First-principles data

- SrCa2BN3 [P4/mmm]: r2SCAN electron Frohlich coupling 1.42, electron polaron binding 81 meV, electron polaron mass 0.51 m_e, hole Frohlich coupling 2.07, hole polaron binding 122 meV, hole polaron mass 1.6 m_e